Simulation summary

Cu3In2Ge [P6/mmm] by MACE-MPA-0 (machine-learned potential) => bulk modulus B 77 GPa
ordered In0.75Ga0.25Se [R3m], -1.5% equibiaxial strain in (0001) by rVV10 => V/N 28.8 Å³ per atom
AuGeAs [R3m] by HLE16 => harmonic average of the effective mass of holes over crystal directions 0.150 m_e
FeRh2In [P4/mmm], P = 12 GPa by r2SCAN => length of lattice vector a 3.039 angstrom, lattice constant c 6.117 angstrom, crystal density 11.06 g/cm3, average nearest-neighbor distance 2.603 angstrom, shortest In–neighbor distance in the first coordination shell 2.713 angstrom, d_max from In to its first coordination shell 3.059 angstrom
MgY3O [Pm-3m] by SCAN+rVV10 => ΔE_f -1.37 eV/atom
ordered GaTe0.5Se0.5 [P-6m2], uniaxial [11-20] strain of +1.2% by r²SCAN+D3(BJ) (remark: without LO-TO splitting) => highest Γ-point phonon frequency 298 cm⁻¹
SiPtO4 [Cmmm] by PBEsol => ΔE_f -1.59 eV/atom
NiPbO3 [R-3] by MACE-MPA-0 (machine-learned potential) => V/N 16.1 Å³ per atom